Q: What does the study of a defect in HSE06 (with r2SCAN's lattice and size correction) give for a Co$_{Ga}$ center in monoclinic ordered Ga$_{0.75}$Al$_{0.25}$N (space group #8)?
A: The HSE06 donor ionization energy is 3.52 eV, the E$_A$ − E$_{VBM}$ of the defect (HSE06) is 1.60 eV and the deepest defect level from the nearest band edge (HSE06) is 1.60 eV.

Q: What does the study of a defect in HSE06 (with r2SCAN+rVV10's lattice and size correction) give for a Ca$_{Ga}$ center in rhombohedral Ga$_7$Te$_{10}$ (space group #155)?
A: The HSE06 donor ionization energy is 1.16 eV, the E$_A$ − E$_{VBM}$ of the defect (HSE06) is 0.68 eV and the deepest defect level from the nearest band edge (HSE06) is 0.68 eV.

Q: What does the study of a defect in HSE06 (with r2SCAN's lattice and size correction) give for a substitutional vanadium impurity at the strontium site in monoclinic SrGeP$_2$O$_8$ (space group #15)?
A: The HSE06 donor ionization energy is 3.95 eV, the E$_A$ − E$_{VBM}$ of the defect (HSE06) is 5.03 eV and the deepest defect level from the nearest band edge (HSE06) is 2.61 eV.

Q: What does a hydrogen-like model (on r2SCAN's band mass) give for a Br$_{Se}$ center in monoclinic Mg$_6$Se$_5$S (space group #12) (remark: a hydrogen-like estimate)?
A: The HSE06 donor ionization energy is 0.01 eV and the deepest defect level from the nearest band edge (HSE06) is 0.01 eV.

Task: estimate the the study of a defect in HSE06 (with r2SCAN's lattice and size correction) result for a Mo$_{Sc}$ center in rhombohedral WSc$_6$O$_{12}$ (space group #148).
Answer: HSE06 donor ionization energy 1.07 eV, E$_A$ − E$_{VBM}$ of the defect (HSE06) 4.03 eV and deepest defect level from the nearest band edge (HSE06) 2.30 eV

Task: estimate the the study of a defect in HSE06 (with r2SCAN's lattice and size correction) result for a W$_{Zr}$ center in triclinic ordered Hf$_{0.75}$Zr$_{0.25}$O$_2$ (space group #1).
Answer: HSE06 donor ionization energy 2.56 eV, E$_A$ − E$_{VBM}$ of the defect (HSE06) 4.63 eV and deepest defect level from the nearest band edge (HSE06) 2.86 eV

Q: What does the study of a defect in HSE06 (with r2SCAN+rVV10's lattice and size correction) give for a Mn$_{Bi}$ center in rhombohedral ScBi$_3$S$_6$ (space group #148)?
A: The HSE06 donor ionization energy is 1.74 eV, the E$_A$ − E$_{VBM}$ of the defect (HSE06) is 0.65 eV and the deepest defect level from the nearest band edge (HSE06) is 0.65 eV.

Q: What does a hydrogen-like model (on r2SCAN's band mass) give for a Nb$_{Y}$ center in monoclinic ScY$_5$N$_6$ (space group #12) (remark: a hydrogen-like estimate)?
A: The HSE06 donor ionization energy is 0.00 eV and the deepest defect level from the nearest band edge (HSE06) is 0.00 eV.

Q: What does the study of a defect in HSE06 (with r2SCAN's lattice and size correction) give for Pd on Ag's site in Ag2CdSiTeS3 (space group Cm)?
A: The HSE06 donor ionization energy is 1.43 eV, the E$_A$ − E$_{VBM}$ of the defect (HSE06) is 1.09 eV and the deepest defect level from the nearest band edge (HSE06) is 0.45 eV.

Q: What does the study of a defect in HSE06 (with r2SCAN's lattice and size correction) give for a Sn$_{Al}$ center in hexagonal Al$_2$SrO$_4$ (space group #173)?
A: The HSE06 donor ionization energy is 1.93 eV, the E$_A$ − E$_{VBM}$ of the defect (HSE06) is 3.91 eV and the deepest defect level from the nearest band edge (HSE06) is 1.93 eV.

Task: estimate the the study of a defect in HSE06 (with r2SCAN's lattice and size correction) result for Nb on Hf's site in SrHfGeO5 (space group C2/c).
Answer: HSE06 donor ionization energy 1.70 eV, E$_A$ − E$_{VBM}$ of the defect (HSE06) 5.30 eV and deepest defect level from the nearest band edge (HSE06) 1.70 eV

Task: estimate the the study of a defect in HSE06 (with r2SCAN's lattice and size correction) result for an Ag$_{Mg}$ center in trigonal ordered Mg$_{0.5}$Zn$_{0.5}$O (space group #156).
Answer: HSE06 donor ionization energy 3.08 eV, E$_A$ − E$_{VBM}$ of the defect (HSE06) 1.45 eV and deepest defect level from the nearest band edge (HSE06) 1.45 eV